DFT results

GGA-PBEsol predicts that tetragonal RuMn2Al3 (P4/mmm, #123) (remark: without LO-TO splitting) has a highest zone-center phonon of 352 cm-1.

DFT-LDA gives orthorhombic Ga2AlN2P (Imm2, #44) (remark: without LO-TO splitting) a highest zone-center phonon of 679 cm-1.

MACE-MPA-0+D3(BJ) (machine-learned potential) gives rhombohedral Pb3Mg2S4Se (R3m, #160) (remark: without LO-TO splitting) a highest zone-center phonon of 317 cm-1.

SevenNet-0 (machine-learned potential) gives orthorhombic Sc4N (Cmce, #64) (remark: doubtful: it relaxed to a cell whose proportions differ from the given one's by over 8%; without LO-TO splitting) a highest zone-center phonon of 509 cm-1.

GGA-PBEsol gives tetragonal Ba2TiSnO6 (P4/mmm, #123) (remark: without LO-TO splitting) a highest zone-center phonon of 687 cm-1.

rVV10 gives monoclinic IrSnSe4 (P2/m, #10) (remark: without LO-TO splitting) a highest zone-center phonon of 203 cm-1.

SevenNet-0 (machine-learned potential) gives Mo3Pd (Pm-3n) (remark: without LO-TO splitting) a highest zone-center phonon of 221 cm-1.

PET-MAD-S 1.6 (machine-learned potential) gives trigonal Si5C3Ge2 (P3m1, #156) (remark: without LO-TO splitting) a highest zone-center phonon of 811 cm-1.

EAM (force field) predicts that orthorhombic Co2PtAl4 (Imm2, #44) (remark: doubtful: it relaxed to a cell whose proportions differ from the given one's by over 8%; without LO-TO splitting) has a highest zone-center phonon of 306 cm-1.

PET-OMAD-S (machine-learned potential) predicts that Nb4W2Mo3 (P-3m1) (remark: without LO-TO splitting) has a highest zone-center phonon of 237 cm-1.

HSE gives rhombohedral Ca2Au3Ga (R-3m, #166) (remark: without LO-TO splitting) a highest zone-center phonon of 212 cm-1.

PET-OMat-S (machine-learned potential) predicts that tetragonal ScZr4TiGe4 (P4/m, #83) (remark: without LO-TO splitting) has a highest zone-center phonon of 261 cm-1.

GGA-PBEsol predicts that rhombohedral NaUSe4 (R-3m, #166) (remark: without LO-TO splitting) has a highest zone-center phonon of 219 cm-1.

WC gives hexagonal InPO4 (P6222, #180) (remark: without LO-TO splitting) a highest zone-center phonon of 1155 cm-1.

PET-MAD-S 1.6 (machine-learned potential) predicts that hexagonal Zr4SiCdC2 (P-6m2, #187) (remark: without LO-TO splitting) has a highest zone-center phonon of 555 cm-1.

rVV10 gives CB4Cl6O (R3m) (at 1 GPa) (remark: without LO-TO splitting) a highest zone-center phonon of 2114 cm-1.